Computed values

Ni2Si (Pnma), Ti on Ni's site, the lowest of the inequivalent sites, rich limits set by the pure elements or spontaneous vacancies, ignoring other compounds
functional: RPBE on r2SCAN geometries
remark: not checked against measurements
heat of solution of bulk titanium at the Ni-rich limit: 0.19 eV
heat of solution of bulk titanium at the Si-rich limit: -0.58 eV

NH2 on Ir(111) with 6.8 preadsorbed CN per nm², 1.03 nm² surface supercell
functional: rev-vdW-DF2
remark: this method missed its lab check on clean surfaces; the search may have missed a lower arrangement of the layer
formation energy (reference species: NH3(g), H2(g)): -0.50 eV
change in adsorbate binding energy from the clean surface (positive = weakened, negative = strengthened): 0.00 eV

an intermediate of the gas-phase ligand exchange Ta(CH3O)5 + SiH2Cl2 → Ta(CH3O)4Cl + SiH2ClOCH3, singlet, with both the old and the new bonds
functional: ωB97M-V//ωB97X-D3(BJ)
remark: not checked against measurements
enthalpy change from the free reactants at 298 K: -43.3 kJ mol⁻¹

TaSi2 (P6222), free-standing 0.37 nm thick (10-10) film, 5 atomic layers, both faces Si-terminated and cut 0.66 Å above the next Si layer
functional: RPBE on rescaled r2SCAN geometries
remark: this method missed its lab check on elements' work functions
work function: 4.46 eV